| Compound | Case | Method | Remark | Result |
|---|---|---|---|---|
| pristine W(110) | reaction MoCp2H2 → C10H11Mo* + H* (by C-H scission; MoCp2H2 = bis(cyclopentadienyl)dihydridomolybdenum) at a full inhibitor layer of acetylacetone (enol) (bound by Hacac → C5H7O2* + ½ H2; 2.7 per nm²), 1.48 nm² supercell, gas pressure 10 Pa | transition-state theory on rev-vdW-DF2//r2SCAN+rVV10 | not checked against measurements; assumes that the H is carried off; the inhibitors move aside, over an unknown barrier; with estimated vibrations | log10 of net reaction events per site per second at 150 °C, disregarding competing reactions -25.3; log10 of net reaction events per site per second at 250 °C, disregarding competing reactions -20.7; log10 of net reaction events per site per second at 350 °C, disregarding competing reactions -17.5 |
| bare (100) face of TiN | reaction [C12H28NSi]* + Ru(EtCp)2 → EtCp* + [C12H28NSi]Ru(EtCp)* (Ru(EtCp)2 = bis(ethylcyclopentadienyl)ruthenium) at a full inhibitor layer of (dimethylamino)dimethyl(octyl)silane (bound by SiMe2(nOct)(NMe2) → SiC12H28N* + ½ H2; 1.1 per nm²), less one molecule per cell,, 1.78 nm² supercell, gas pressure 10 Pa | transition-state theory on r2SCAN+rVV10 | not checked against measurements; from a constrained structure, not a true saddle; its electronic state is in doubt; the final products' energy is unknown; with estimated vibrations | log10 of net reaction events per site per second at 150 °C, disregarding competing reactions -49.8; log10 of net reaction events per site per second at 250 °C, disregarding competing reactions -40.3; log10 of net reaction events per site per second at 350 °C, disregarding competing reactions -33.9 |
| amorphous WO$_3$ slab with a surface OH density of 4.1 per nm², modeling the native oxide on tungsten | reaction C2H5O* + H2O → EtOH + OH* at a full inhibitor layer of ethanol (bound by EtOH + OH* → C2H5O* + H2O; 3.4 per nm²), 1.46 nm² supercell, gas pressure 10 Pa | transition-state theory on HSE06-D3(BJ)//r2SCAN+rVV10 | r2SCAN+rVV10 missed its lab check on layers' densities and losses; a lower path may exist; one patch of a glass that a learned potential made; the loss may only thin the layer | log10 of net reaction events per site per second at 150 °C, disregarding competing reactions -11.8; log10 of net reaction events per site per second at 250 °C, disregarding competing reactions -9.0; log10 of net reaction events per site per second at 350 °C, disregarding competing reactions -7.0; log10 of net reaction events per site per second at 450 °C, disregarding competing reactions -5.5 |
| pristine Ru(0001) | reaction RuO4 → RuO3* + O* at a full inhibitor layer of butanoic acid (bound by nPrCOOH → C4H7O2* + ½ H2; 6.3 per nm²), less one molecule per cell,, 1.57 nm² supercell, gas pressure 10 Pa | transition-state theory on optB88-vdW//r2SCAN+rVV10 | not checked against measurements; from a constrained structure, not a true saddle; the adsorbed precursor is ionized, so this holds only at about one per cell; the inhibitors move aside, over an unknown barrier; the rate leaves out the wait in a deeper state, so may be far too fast; the top may be a constrained point on the way into the layer; with estimated vibrations | log10 of net reaction events per site per second at 150 °C, disregarding competing reactions 1.3; log10 of net reaction events per site per second at 250 °C, disregarding competing reactions 1.2; log10 of net reaction events per site per second at 350 °C, disregarding competing reactions 1.1 |
| amorphous HfO$_2$ surface with an OH density of 6.7 nm⁻² | reaction C8H11O3Si* + H* → C8H12O3Si at a full inhibitor layer of trimethoxy(phenyl)silane (bound by SiPh(OMe)3 + H* → SiC8H11O2* + CH4O; 2.5 per nm²), simulation cell cross-section 1.19 nm² | transition-state theory on r2SCAN+rVV10 | this method missed its lab check on layers' densities and losses; an unconfirmed saddle; one patch of a glass that a learned potential made; the loss may only thin the layer; with estimated vibrations | log10 of net reaction events per site per second at 150 °C, disregarding competing reactions -3.3; log10 of net reaction events per site per second at 250 °C, disregarding competing reactions 1.2; log10 of net reaction events per site per second at 350 °C, disregarding competing reactions 3.3; log10 of net reaction events per site per second at 450 °C, disregarding competing reactions 4.7 |
| amorphous MoO3 with 4.1 OH per nm² (a model of molybdenum's native oxide) | reaction O-H* + HfCl4 → O-HfCl3* + HCl at a full inhibitor layer of ethanol (bound by EtOH + OH* → C2H5O* + H2O; 3.4 per nm²), less one molecule per cell,, 1.46 nm² cell, gas at 10 Pa | transition-state theory on optB88-vdW//r2SCAN+rVV10 | not checked against measurements; from a constrained structure, not a true saddle; one patch of a glass that a learned potential made; the products lie above the transition state; with estimated vibrations | log10 of net reaction events per site per second at 150 °C, disregarding competing reactions 0.1; log10 of net reaction events per site per second at 250 °C, disregarding competing reactions 3.1; log10 of net reaction events per site per second at 350 °C, disregarding competing reactions 3.9 |
| wurtzite CoO(0001) with 5.7 bridging OH per nm² (a model of cobalt's native oxide), carrying the product of MoOF4 → MoOF3* + F* | reaction MoOF3* + H2 → MoHF3(OH)*, 1.40 nm² cell, gas at 10 Pa | transition-state theory on r2SCAN+rVV10 | not checked against measurements; the precursor's own reaction is doubtful; the product can fall back, so it assumes a further step that takes 1 s; with estimated vibrations | log10 of net reaction events per site per second at 150 °C, disregarding competing reactions -20.7; log10 of net reaction events per site per second at 250 °C, disregarding competing reactions -18.8; log10 of net reaction events per site per second at 350 °C, disregarding competing reactions -17.5; log10 of net reaction events per site per second at 450 °C, disregarding competing reactions -16.6 |
| hydroxylated monoclinic ZrO$_2$($\bar{1}$11) with 4.5 bridging OH nm⁻² | reaction Mo(cht)(CO)3 → Mo(cht)(CO)2* + CO (Mo(cht)(CO)3 = tricarbonyl(cycloheptatriene)molybdenum), 1.33 nm² supercell, gas pressure 10 Pa | transition-state theory on HSE06-D3(BJ)//r2SCAN+rVV10 | r2SCAN+rVV10 missed its lab check on sticking probabilities; a lower, reacted state exists; includes a rearrangement of the surface; the saddle may be that of another motion; with estimated vibrations | log10 of net reaction events per site per second at 150 °C, disregarding competing reactions -10.9; log10 of net reaction events per site per second at 250 °C, disregarding competing reactions -9.2; log10 of net reaction events per site per second at 350 °C, disregarding competing reactions -8.0; log10 of net reaction events per site per second at 450 °C, disregarding competing reactions -7.2 |
| hydroxylated rutile SnO2(110), with 4.7 terminal OH and 4.7 bridging OH per nm² | reaction O-H* + HfCl4 → O-HfCl3* + HCl at a full inhibitor layer of (dimethylamino)trimethylsilane (bound by SiMe3(NMe2) + H* → SiC3H9* + C2H7N; 2.3 per nm²), less one molecule per cell,, 1.29 nm² cell, gas at 10 Pa | transition-state theory on rev-vdW-DF2//r2SCAN+rVV10 | not checked against measurements; an unconfirmed saddle; sensitive to the slab's thickness; with estimated vibrations | log10 of net reaction events per site per second at 150 °C, disregarding competing reactions 3.8; log10 of net reaction events per site per second at 250 °C, disregarding competing reactions 4.1; log10 of net reaction events per site per second at 350 °C, disregarding competing reactions 3.9 |
| bare Cu(111) | reaction Ru(EtCp)2 → C14H17Ru* + H* (by C-H scission; Ru(EtCp)2 = bis(ethylcyclopentadienyl)ruthenium) at a full inhibitor layer of butyltrihydroxysilane (bound by Si(nBu)(OH)3 → SiC4H11O3* + ½ H2; 5.4 per nm²), less one molecule per cell,, 1.48 nm² cell, gas at 10 Pa | transition-state theory on rev-vdW-DF2//r2SCAN+rVV10 | not checked against measurements; a higher saddle may lie on the way; an unconfirmed saddle; assumes that the H is carried off; the inhibitors move aside, over an unknown barrier; the reference layer relaxed to a lower form; with estimated vibrations | log10 of net reaction events per site per second at 150 °C, disregarding competing reactions -31.0; log10 of net reaction events per site per second at 250 °C, disregarding competing reactions -25.2; log10 of net reaction events per site per second at 350 °C, disregarding competing reactions -21.2 |
| amorphous SiO$_2$ surface with an OH density of 4.1 nm⁻² | reaction O-H* + Ru(tmm)(CO)3 → O-Ru(CO)3(tmm·H)* (Ru(tmm)(CO)3 = tricarbonyl(trimethylenemethane)ruthenium) at a full inhibitor layer of octylphosphonic acid (bound by OctPO3H2 + OH* → PC8H18O3* + H2O; 4.1 per nm²), less one molecule per cell,, 1.45 nm² supercell, gas pressure 10 Pa | transition-state theory on ωB97M-V//r2SCAN+rVV10 | not checked against measurements; an unconfirmed saddle; one patch of a glass that a learned potential made; the product can fall back, so it assumes a further step that takes 1 s; the reference layer relaxed to a lower form; the slab has a lower form; with estimated vibrations | log10 of net reaction events per site per second at 150 °C, disregarding competing reactions -23.3; log10 of net reaction events per site per second at 250 °C, disregarding competing reactions -21.6; log10 of net reaction events per site per second at 350 °C, disregarding competing reactions -20.4 |
| (0001)-oriented hexagonal La$_2$O$_3$ with a hydroxyl-terminated surface carrying 10.0 OH sites per nm² | reaction O-H* + Hf(NMe2)4 → O-Hf(NMe2)3* + HNMe2 (Hf(NMe2)4 = tetrakis(dimethylamido)hafnium) at a full inhibitor layer of butanethiol (bound by BuSH + OH* → C4H9S* + H2O; 5.8 per nm²), less one molecule per cell,, 1.20 nm² supercell, gas pressure 10 Pa | transition-state theory on HSE06-D3(BJ)//r2SCAN+rVV10 | not checked against measurements; from a constrained structure, not a true saddle; the final products' energy is unknown; the slab has a lower form; the surface has many forms, and lower ones may exist; with estimated vibrations | log10 of net reaction events per site per second at 150 °C, disregarding competing reactions -58.0; log10 of net reaction events per site per second at 250 °C, disregarding competing reactions -48.4; log10 of net reaction events per site per second at 350 °C, disregarding competing reactions -41.9 |
| amorphous Al$_2$O$_3$ surface with an OH density of 7.2 nm⁻² | reaction [C6H6N]* + InMe3 → Me* + [C6H6N]InMe2 (InMe3 = trimethylindium) at a full inhibitor layer of aniline (bound by aniline + OH* → C6H6N* + H2O; 4.5 per nm²), 1.11 nm² supercell, gas pressure 10 Pa | transition-state theory on optB88-vdW//r2SCAN+rVV10 | not checked against measurements; one patch of a glass that a learned potential made; the slab has a lower form; with estimated vibrations | log10 of net reaction events per site per second at 150 °C, disregarding competing reactions -22.8; log10 of net reaction events per site per second at 250 °C, disregarding competing reactions -19.1; log10 of net reaction events per site per second at 350 °C, disregarding competing reactions -16.5 |
| bare (110) face of NiAl | reaction Ru(tmm)(CO)3 → Ru(tmm)(CO)2* + CO* (Ru(tmm)(CO)3 = tricarbonyl(trimethylenemethane)ruthenium), 0.92 nm² supercell, gas pressure 10 Pa | transition-state theory on rev-vdW-DF2//r2SCAN+rVV10 | this method missed its lab check on sticking probabilities; a higher saddle may lie on the way; a lower path may exist; the adsorbed molecule has a nearly broken bond; the product can fall back, so it assumes a further step that takes 1 s; with estimated vibrations | log10 of net reaction events per site per second at 150 °C, disregarding competing reactions 3.1; log10 of net reaction events per site per second at 250 °C, disregarding competing reactions 2.2; log10 of net reaction events per site per second at 350 °C, disregarding competing reactions 0.5; log10 of net reaction events per site per second at 450 °C, disregarding competing reactions -1.2 |
| pristine Mo(110) | reaction InCp → C5H4In* + H* (by C-H scission; InCp = (cyclopentadienyl)indium) at a full inhibitor layer of aniline (bound by aniline → C6H6N* + ½ H2; 2.6 per nm²), 1.54 nm² supercell, gas pressure 10 Pa | transition-state theory on rev-vdW-DF2//r2SCAN+rVV10 | not checked against measurements; an unconfirmed saddle; assumes that the H is carried off; the inhibitors move aside, over an unknown barrier; with estimated vibrations | log10 of net reaction events per site per second at 150 °C, disregarding competing reactions -18.0; log10 of net reaction events per site per second at 250 °C, disregarding competing reactions -14.6; log10 of net reaction events per site per second at 350 °C, disregarding competing reactions -12.3 |
| disordered RuO$_2$ layer on Ru(0001), with 3.8 OH per nm² (a model of ruthenium's native oxide) | reaction C3H9OSi* + H2 → C3H10OSi + H* at a full inhibitor layer of (dimethylamino)trimethylsilane (bound by SiMe3(NMe2) + H* → SiC3H9* + C2H7N; 2.5 per nm²), 1.57 nm² supercell, gas pressure 10 Pa | transition-state theory on optB88-vdW//r2SCAN+rVV10 | r2SCAN+rVV10 missed its lab check on layers' densities and losses; an unconfirmed saddle; its electronic state is in doubt; one patch of a glass that a learned potential made; the loss may only thin the layer; the saddle covers only part of the step; the top comes before the co-reactant splits; with estimated vibrations | log10 of net reaction events per site per second at 150 °C, disregarding competing reactions -3.3; log10 of net reaction events per site per second at 250 °C, disregarding competing reactions -1.0; log10 of net reaction events per site per second at 350 °C, disregarding competing reactions 0.3; log10 of net reaction events per site per second at 450 °C, disregarding competing reactions 1.1 |
| pristine Co(0001) | reaction CoCp(CO)2 → Co(CO)2* + C5H5* (CoCp(CO)2 = dicarbonyl(cyclopentadienyl)cobalt) at a full inhibitor layer of acetylacetone (enol) (bound by Hacac → C5H7O2* + ½ H2; 2.7 per nm²), 1.47 nm² supercell, gas pressure 10 Pa | transition-state theory on r2SCAN+rVV10 | not checked against measurements; a higher saddle may lie on the way; an unconfirmed saddle; the inhibitors move aside, over an unknown barrier; the product can fall back, so it assumes a further step that takes 1 s; with estimated vibrations | log10 of net reaction events per site per second at 150 °C, disregarding competing reactions -26.0; log10 of net reaction events per site per second at 250 °C, disregarding competing reactions -21.5; log10 of net reaction events per site per second at 350 °C, disregarding competing reactions -19.7 |
| pristine Rh(111) | reaction [C5H14NSi]* + Ru(EtCp)2 → EtCp* + [C5H14NSi]Ru(EtCp)* (Ru(EtCp)2 = bis(ethylcyclopentadienyl)ruthenium) at a full inhibitor layer of (dimethylamino)trimethylsilane (bound by SiMe3(NMe2) → SiC5H14N* + ½ H2; 2.0 per nm²), 0.99 nm² supercell, gas pressure 10 Pa | transition-state theory on rev-vdW-DF2//r2SCAN+rVV10 | not checked against measurements; crowded by its periodic images; from a constrained structure, not a true saddle; its electronic state is in doubt; r2SCAN+rVV10's magnetism here may be an artefact; the final products' energy is unknown; with estimated vibrations | log10 of net reaction events per site per second at 150 °C, disregarding competing reactions -63.3; log10 of net reaction events per site per second at 250 °C, disregarding competing reactions -51.4; log10 of net reaction events per site per second at 350 °C, disregarding competing reactions -43.4 |
| bare cubic TaN(100), distorted | reaction [C4H9O3P]H* + MoCl5 → [C4H9O3P]MoCl4* + HCl at a full inhibitor layer of butylphosphonic acid (bound by BuPO3H2 → PC4H10O3* + ½ H2; 5.2 per nm²), 1.54 nm² cell, gas at 10 Pa | transition-state theory on optB88-vdW//r2SCAN+rVV10 | not checked against measurements; each molecule is taken to wait as the bound ion; its electronic state is in doubt; the adsorbed precursor is ionized, so this holds only at about one per cell; the ideal slab's distortion is peculiar to this cell; with estimated vibrations | log10 of net reaction events per site per second at 250 °C, disregarding competing reactions -17.8; log10 of net reaction events per site per second at 400 °C, disregarding competing reactions -11.6; log10 of net reaction events per site per second at 550 °C, disregarding competing reactions -9.0 |
| bare NiSi(010), in the setting Pnma, whose b is the shortest axis | reaction [C6H5N]H* + Hf(NMe2)4 → [C6H5N]Hf(NMe2)3* + HNMe2 (Hf(NMe2)4 = tetrakis(dimethylamido)hafnium) at a full inhibitor layer of aniline (bound by aniline → C6H6N* + H*; 2.7 per nm²), 1.13 nm² cell, gas at 10 Pa | transition-state theory on optB88-vdW//r2SCAN+rVV10 | not checked against measurements; an unconfirmed saddle; other bonds change too; the slab has a lower form; with estimated vibrations | log10 of net reaction events per site per second at 150 °C, disregarding competing reactions -8.5; log10 of net reaction events per site per second at 250 °C, disregarding competing reactions -8.2; log10 of net reaction events per site per second at 350 °C, disregarding competing reactions -8.0 |
| Si(100)-(2×1), with one H on each dimer atom | reaction Si-H* + NiCp2 → Si-Ni(C5H5)* + CpH (NiCp2 = bis(cyclopentadienyl)nickel), 1.18 nm² cell, gas at 10 Pa | transition-state theory on r2SCAN+rVV10 | this method missed its lab check on sticking probabilities; a spin crossing wasn't calculated; its electronic state is in doubt | log10 of net reaction events per site per second at 150 °C, disregarding competing reactions -5.2; log10 of net reaction events per site per second at 250 °C, disregarding competing reactions -4.4; log10 of net reaction events per site per second at 350 °C, disregarding competing reactions -3.8; log10 of net reaction events per site per second at 450 °C, disregarding competing reactions -3.3 |
| 4H-SiC(0001) with each outermost Si atom capped by a single OH | reaction Ru(dmbd)(CO)3 → Ru(dmbd)(CO)2* + CO (Ru(dmbd)(CO)3 = tricarbonyl(2,3-dimethylbutadiene)ruthenium), 0.98 nm² supercell, gas pressure 10 Pa | transition-state theory on r2SCAN+rVV10 | this method missed its lab check on sticking probabilities; from a constrained structure, not a true saddle; on the hexagonally stacked one of this polytype's two terraces; with estimated vibrations | log10 of net reaction events per site per second at 150 °C, disregarding competing reactions -21.5; log10 of net reaction events per site per second at 250 °C, disregarding competing reactions -18.0; log10 of net reaction events per site per second at 350 °C, disregarding competing reactions -15.6; log10 of net reaction events per site per second at 450 °C, disregarding competing reactions -13.8 |
| Cu$_2$O(100) surface bearing 5.6 bridging OH groups per nm², representing the native oxide of copper | reaction O-H* + HfCl4 → O-HfCl3* + HCl at a full inhibitor layer of acetylacetone (enol) (bound by Hacac + OH* → C5H7O2* + H2O; 2.8 per nm²), less one molecule per cell,, 1.43 nm² supercell, gas pressure 10 Pa | transition-state theory on HSE06-D3(BJ)//r2SCAN+rVV10 | not checked against measurements; the inhibitors move aside, over an unknown barrier; with estimated vibrations | log10 of net reaction events per site per second at 150 °C, disregarding competing reactions -2.0; log10 of net reaction events per site per second at 250 °C, disregarding competing reactions 0.9; log10 of net reaction events per site per second at 350 °C, disregarding competing reactions 2.8 |